Calculated properties

a-InZnO (In:Zn = 1:1), O atom (bonded to 2 In and 2 Zn; to 2 In and 1 Zn without the defect; 3.44 Å from the defect) at an O vacancy with one H 4.2 Å away (charge +1; as H on metal; the missing O was bonded to 3 In and 1 Zn; the metals nearest to the vacant site are In at 2.0 Å, In at 2.3 Å, In at 2.5 Å, Zn at 2.6 Å and Zn at 2.6 Å)
functional: HSE06 on r2SCAN geometries
remark: such values missed their lab check; a learned potential made the glass
¹⁷O QCC (C_Q): -2.34 MHz

WN (Pm-3m), B bound to the W vacancy, B coordinated by 3 N
functional: r²SCAN
B Bader charge: 2.19 e
B Bader volume: 2.0 Å3

Al (Fm-3m), Zn randomly substituted for Al, c = 5.8/100 per lattice site
functional: GGA-PBEsol
root mean square deviation (RMSD) of atomic positions from the lattice sites: 0.01 angstrom
largest principal lattice strain in any cell vs. the perfect crystal at the same volume (±2 points): 0.5 %

amorphous In-Ga oxide (In:Ga = 1:2), O atom (bonded to 2 In and 1 Ga at 1.79 to 2.15 Å), defect-free, quenched sample 8
functional: LAK on r2SCAN geometries
remark: such values missed their lab check; a learned potential made the glass
¹⁷O QCC (C_Q): 4.39 MHz